## Ge-doped polar orthorhombic ZrO2 (Pca2₁) with Ge on 6.25% of cation sites, (111) thin film under 0% epitaxial strain, equal biaxial, one Zr30Ge2O64 SQS supercell, single-domain, Cartesian 1 along the longest lattice vector of the polar cell, 3 along +P with fluorite as the zero of polarization
PBEsol results
remark: not checked against measurements
piezoelectric constant e33: -1.87 C m⁻²
piezoelectric constant e31: -2.22 C m⁻²
piezoelectric constant e32: -2.10 C m⁻²
piezoelectric constant e15: -0.40 C m⁻²
piezoelectric constant e24: 0.95 C m⁻²

## Pca2₁ HfO2 with Zr on 50% of cation sites, the dopants filling neighbouring cation planes one after another along a, 0 GPa, relaxed Hf16Zr16O64 supercell, single domain, 1-axis on the long axis, 3-axis on the polarization vector as defined from cubic fluorite
r2SCAN results
remark: not checked against measurements
piezoelectric constant e33: -1.39 C m⁻²
piezoelectric constant e31: -1.87 C m⁻²
piezoelectric constant e32: -1.68 C m⁻²
piezoelectric constant e15: -0.30 C m⁻²
piezoelectric constant e24: 0.68 C m⁻²